Simulation summary

Q: What does r²SCAN+rVV10//rev-vdW-DF2 give for CHCO(ads) → CH(ads) + CO(ads) on Rh(211) (remark: the same calculation in rev-vdW-DF2 missed its lab check; the slab's lower magnetic state isn't used)?
A: The activation barrier relative to the adsorbed reactant is 0.80 eV.

Task: estimate the r²SCAN+rVV10 result for the band of the bend of SiH bonded to three Si (2 modes per cell) at the reacting site after the step Si2H6(g) → Si2H5* + H* (at neighbouring atoms of two dimers in one row (bare Si and bare Ge)) on Si(001)-2×1 surface without adsorbates (2.4 nm² cell) (remark: the product may have lower forms).
Answer: harmonic frequency ω of the band's lowest-frequency mode 619 cm-1 and highest harmonic normal-mode frequency within the band 630 cm-1

Q: What does HSE06 on r²SCAN geometries give for an O atom (bonded to 4 In; 3.07 Å from the defect) at interstitial H (charge -1; as a hydroxyl; nearest metals In at 2.3 Å, In at 2.7 Å, Zn at 2.8 Å, In at 2.8 Å and Zn at 3.0 Å) in amorphous In-Zn-O with In:Zn = 1:1 (remark: such values missed their lab check; a learned potential made the glass; it may ionize in a larger cell; metals trap two of the electrons, and in HSE06 such forms are almost never as stable as charge +1; includes a lasting rearrangement of the glass)?
A: The ¹⁷O QCC (C_Q) is -2.26 MHz.

Q: What does PBEsol ΔSCF on r²SCAN geometries give for a fluorine–aluminum defect pair (F_{O}–Al_{Zr}) in ordered Hf0.5Zr0.5O2 in Pc (polar orthorhombic phase, Hf and Zr in alternate (001) planes, charge 0, on the O site with 2 Zr at 2.04 to 2.16 Å and 1 Hf at 2.13 Å, atom: Al with 5 O at 1.90 to 1.98 Å and 1 F at 1.98 Å, part of the defect) (remark: such values missed their lab check, which had only other elements)?
A: The Al 2p XPS chemical shift vs. Al on the Hf site (q = -1) is 0.33 eV.

Task: estimate the transition-state theory on optB88-vdW//r²SCAN+rVV10 result for tetrakis(dimethylamido)hafnium adsorbed on a full inhibitor layer of methanesulfonic acid (bound by MeSO3H + OH* → CH3SO3* + H2O; 3.4 per nm²), less one molecule per cell, on amorphous SiO2 with 4.1 OH per nm² (1.45 nm² cell) (remark: not checked against measurements; one patch of a glass that a learned potential made; the slab has a lower form; with estimated vibrations).
Answer: 150 °C rate constant for desorption as the intact molecule, as log10(k/s⁻¹) 12.2

Q: What does r²SCAN-D4//PBE0-D3(BJ) give for the gas-phase reaction TeH → Te + H (remark: spin-orbit coupling is treated only roughly)?
A: The enthalpy of bond dissociation at 298 K is 274.4 kJ mol⁻¹.

Task: estimate the PW6B95-D3(BJ)//ωB97X-D3(BJ) result for the gas-phase protolysis Mo(CH2CHCH2)Cp(CO)2 + CH3OH → Mo(CH3O)Cp(CO)2 + CH3CHCH2 (remark: the same calculation in ωB97M-V missed its lab check on activation energies; part of the path wasn't followed, so the barrier may be higher).
Answer: ΔH‡ (298 K, singlet path, vs. separated reactants) 93.1 kJ mol⁻¹

Task: estimate the scalar-relativistic ωB97M-V result for an isolated neutral Ne–I atom pair (lowest electronic state found, relative to the separate atoms) (remark: not checked against measurements).
Answer: V(r = 3 Å) 0.026 eV

Task: estimate the r²SCAN+rVV10//rev-vdW-DF2 result for the reaction Ru(chd)(CO)3* + O* → Ru(cyclo[CH2CHCHCHCHCH])(CO)3* + OH* on Ru(0001) precovered with 5.0 O per nm² (1.59 nm² cell, chd: 1,3-cyclohexadiene) (remark: the same calculation in rev-vdW-DF2 missed its lab check on clean surfaces' barriers).
Answer: reaction barrier referenced to the separately adsorbed reactants 1.68 eV

Q: What does ωB97M-V//ωB97X-D3(BJ) give for gaseous B(OEt)2 (name: diethoxoboron)?
A: The B(2s) character of the attached electron's orbital at the anion's equilibrium geometry is 38 %, the B(2p) character of the attached electron's orbital at the anion's equilibrium geometry is 33 %, the O(2p) character of the attached electron's orbital at the anion's equilibrium geometry is 10 %, the excess-electron MO fraction outside the free atoms' occupied AO shells (optimized anion) is 13 % and the rms radius of the anion orbital holding the extra electron after geometry relaxation is 1.8 Å.

Task: estimate the r²SCAN+rVV10 result for the reaction OH* + BuSH → SBu* + H2O (BuSH = butanethiol) on GaN(0001), with OH on three in four of the top Ga atoms and H2O on the rest (1.05 nm² cell) (remark: other bonds change too; the polar slab has an unscreened field; the slab has a lower form).
Answer: dTS(H–O) of the bond formed in the reaction 0.99 Å, dTS(Ga–S) of the bond formed in the reaction 2.92 Å, dTS(S–H) of the bond cleaved in the reaction 1.95 Å, dTS(Ga–O) of the bond cleaved in the reaction 2.09 Å, lower limit on the imaginary-mode wavenumber at the TS 63 cm-1 and zero-point energy correction to the transition-state energy relative to the separated reactants 0.04 eV

Q: What does r2SCAN meta-GGA give for one hydrogen atom captured by a single vacancy in W in Im-3m (H next to 5 W) (remark: rough, from a coarse k-mesh)?
A: The relaxation volume is -4.6 Å^3.

Q: What does HSE06 hybrid DFT give for the O-site F dopant in a-InGaZnO4 (mean over 3 sites with 3 In + 1 Zn around the defect's anion, Fermi level at the conduction band minimum, against ½F2 and ½O2) (remark: a learned potential made the glass; not checked against measurements; some sites trap no further electrons)?
A: The formation energy of the defect in the +1 charge state is -0.51 eV.

Q: What does r²SCAN+rVV10 give for tetragonal P42/nmc Hf0.5Zr0.5O2 with Ce substituting 6.25% of the cations (clamped to the polar phase's (111) plane at +2% biaxial strain, in its own lowest orientation, one quasi-random Hf15Zr15Ce2O64 cell) (remark: not checked against measurements; the tetragonal cell is distorted, and is tetragonal only on average)?
A: The shortest pseudocubic lattice parameter is 5.104 Å, the intermediate edge length of the pseudocubic cell is 5.139 Å and the longest edge of the pseudocubic cell is 5.249 Å.

Q: What does PBE0-D3(BJ)//ωB97X-D3(BJ) give for the gas-phase dissociation CFBrI2 → CFBrI + I (remark: not checked against measurements)?
A: The dissociation energy at 0 K is 1.76 eV.

Q: What does harmonic transition-state theory on optB88-vdW//rev-vdW-DF2 give for SiHBr3_ads → SiHBr2_ads + Br_ads on silicon-terminated tetragonal WSi2(112) (remark: the same calculation in rev-vdW-DF2 missed its lab check on barriers)?
A: The log10 of the forward rate constant in s⁻¹ at 200 °C is 8.3, the log10 of the forward rate constant in s⁻¹ at 300 °C is 9.0, the log10 of the forward rate constant in s⁻¹ at 400 °C is 9.6, the lg(k_rev/s⁻¹) at 300 °C, site-normalised, unit coverages is -4.2 and the base-10 logarithm of the reactive sticking coefficient at 300 °C is -2.7.